Computed values

compound & space group & case & method & electron affinity [eV] \\
\hline
Gd$_{3}$MoO$_{7}$ & P2$_{1}$2$_{1}$2$_{1}$, No. 19 & (011) surface plane, a half-occupied layer of O termination above 2 O, O, 3 O, 2 Gd, Gd$_{2}$Mo$_{2}$, 2 Gd, 3 O, O, 2 O, 2 O and O, from the bulk band edges & r²SCAN+U & 3.60 \\
IO2F & P212121 & (100) surface, ending in F over I and O, from the bulk band edges & r²SCAN+rVV10 & 3.77 \\
germanium diphosphide & Pbam, No. 55 & (010) surface plane, P termination above P and P, from the bulk band edges & DFT-HSE06 & 4.05 \\
BaSrHf2O6 & I-42m & (110) surface, ending in BaSrO2 over O, from the bulk band edges & DFT-r2SCAN & -0.33 \\
Sr$_{3}$BiP & Pnma, No. 62 & (010) surface plane, a half-occupied layer of SrBi termination above Sr, from the bulk band edges & r²SCAN+rVV10 & 2.72 \\
WSeS & P-3m1 & (0001) surface, ending in Se over W, from the bulk band edges & DFT-HSE06 & 3.45 \\
Cr$_{2}$SeS$_{3}$ & P3m1, No. 156 & (0001) surface plane, S termination above Cr and Se, from the bulk band edges & DFT-HSE06 & 6.35 \\
BaBAsO5 & P3121 & (21-30) surface, ending in O (out of BO2) over O (out of BO2), BaAsO (out of Ba2BAs2O), O, O, BaAs (out of BaAsO), BO (out of BO2), O, O, O, 2 O, BO2, BaBAsO (out of Ba2BAs2O), O, O, BaAs (out of BaAsO) and BO2, from the bulk band edges & DFT-r2SCAN & 2.69 \\
hexagonal barium dihydride & - & (10$\bar{1}$0) surface plane, a half-occupied layer of H termination above BaH, from the bulk band edges & DFT-r2SCAN & 1.77 \\
betaII-lithium iron orthosilicate & - & (110) surface plane, Fe termination above O, from the bulk band edges & r²SCAN+U & 1.40 \\
Ag$_{2}$Pd(SO$_{4}$)$_{2}$ & P$\bar{1}$, No. 2 & (010) surface plane, O termination above AgSO, from the bulk band edges & DFT-r2SCAN & 5.53 \\
NaBr·2H$_{2}$O & P2$_{1}$/c, No. 14 & (001) surface plane, Na termination above H, from the bulk band edges & DFT-HSE06 & 2.01 \\